First-principles data

* surface reaction SiH2I2* → SiHI2* + H* over CoSi(100) (Co/Si termination) at an iPr-dad coverage of 0.6 per nm², 1.56 nm² cell, iPr-dad: 1,4-diisopropyl-1,4-diazabutadiene: harmonic transition-state theory on r2SCAN+rVV10//rev-vdW-DF2 (remark: the same calculation in rev-vdW-DF2 missed its lab check on clean surfaces' barriers; the slab's lower magnetic state isn't used) log10 γ (reaction probability per gas-phase collision with the surface, no blocking by the layer, 300 °C) 0.0
* the reaction SiH2Cl2* → SiHCl2* + H* on Si-terminated TaSi2(10-12) precovered with 3.9 N(CH3)2 per nm², 1.53 nm² cell: harmonic transition-state theory on RPBE//rev-vdW-DF2 (remark: the layer rearranges into a higher form than its reference, and a lower one may exist; getting through the layer probably has a higher barrier) log10 γ (reaction probability per gas-phase collision with the surface, no blocking by the layer, 300 °C) -15.2